DFT results

Compound  Space group  Case  experiment  Theory  Computed electronic band gap [eV]
AlScYN3  P3m1  under biaxial strain of +1% in the (0001) plane  -  GW (G₀W₀@PBE)  1.1
zinc telluride (ZnTe)  -  -  band gap = 2.25 eV (zinc blende)  r2SCAN  1.8